When monoclinic Cd₂Zn₂S₃Te in Pm is calculated with AM05 (remark: doubtful: it includes the strain energy of another functional's geometry), the formation energy is -0.56 eV per atom.

When monoclinic Sc₂TaNbO₈ in P2 is calculated with DFT-PBEsol, the electron effective mass is 1.96 electron masses.

We ran DFT-PBE on a nanosheet of ordered Hf₀.₅Zr₀.₅S₂ and found that its electron affinity is 5.24 eV.

When monoclinic ScInAl₄N₆ in Cm is calculated with PET-OMat-S+D3(BJ) (machine-learned potential), the formation energy is -1.33 eV per atom.

When trigonal SnSi₅ in P3m1 is calculated with PET-OMAD-S (machine-learned potential), the shear modulus (Hill average) is 37.95 GPa, the Young's modulus (Hill average) is 97.55 GPa, the elastic constant C11 is 132.3 GPa, the elastic constant C12 is 49.49 GPa, the elastic constant C13 is 42.97 GPa and the elastic constant C33 is 145.4 GPa.

When a (110) surface slab of HfRu (approx. thickness 9 Å, Al instead of the outermost Hf) is calculated with vdW-DF-cx, the density of states within about 0.2 eV of the Fermi level is 0.556 states/eV per atom.

We ran DFT-PBE on substitutional nitrogen on the carbon site in rhombohedral TiTaC₂ in R3̄m (1/14 substitution) and found that its density of states within about 0.4 eV of the Fermi level is 0.309 states/eV per atom.

When the (010) surface plane of orthorhombic Ta₃CN₂ in Amm2 (film 13.7 angstroms in thickness) is calculated with DFT-PBEsol, the mean distance to the nearest neighbour is 2.059 Å, the distance between the film's outermost nuclei is 12.77 Å and the shortest distance between two atoms is 1.978 Å.